DFT results

rev-vdW-DF2 run on CH3OH adsorbed on Si-terminated hexagonal MoSi2(10-11) finished: vibrational zero-point energy change accompanying adsorption = 0.05 eV, adsorbate net charge from Bader charge analysis = -0.07 e, Δφ on adsorption at 1.07 nm² per adsorbate = -0.73 eV, highest unscaled harmonic adsorbate frequency ω_max = 3277 1/cm
transition-state theory on r²SCAN+rVV10 (no better than guessing on published processes) run on Co(0001) (clean) vs. a-SiO2 (4.1 OH nm⁻²), initial uptake of MoCl5 after the inhibitor 3-hexyne (100 Pa; a layer with a one-molecule gap in each cell wherever it stays), p_precursor = 10 Pa (remark: this method missed its lab check on sticking probabilities; first steps on ideal surfaces, not a film's selectivity; one patch of a glass that a learned potential made; the slab has a lower form; this approach missed its lab check on selectivity; uptake on Co(0001) may be too high; uptake on SiO2 may be too low) finished: decadic logarithm of the uptake rate ratio r(Co(0001))/r(SiO2) at 250 °C = 1.0, decadic logarithm of the uptake rate ratio r(Co(0001))/r(SiO2) at 400 °C = 1.8, decadic logarithm of the uptake rate ratio r(Co(0001))/r(SiO2) at 550 °C = 2.2
r²SCAN-D4//ωB97X-D3(BJ) run on gaseous Fe(CO)4⁺, doublet, cation of: tetracarbonyliron (remark: a ground state's spin is unsure) finished: electronic energy of the quartet relative to the doublet = 0.50 eV
r2SCAN meta-GGA run on amorphous In-Ga-Zn oxide (In:Ga:Zn = 2:1:2), In atom (bonded to 5 O; 3.61 Å from the defect) at an O vacancy holding one H (charge -1; as H on metal; the missing O was bonded to 1 In, 1 Ga and 1 Zn; nearest metals Ga at 1.9 Å, Zn at 1.9 Å, In at 2.2 Å, In at 3.5 Å and Ga at 3.5 Å) (remark: not checked against measurements; a learned potential made the glass; it may ionize in a larger cell; metals trap two of the electrons, and in HSE06 such forms are almost never as stable as charge +1; without the cell's charged background, about 0.2 eV higher per unit of positive charge; with the core hole its sign may differ) finished: initial-state contribution to the In 1s binding energy shift from the average over In atoms in the defect-free film = 0.34 eV, defect-induced initial-state shift in the In 1s binding energy of the same atom = -0.09 eV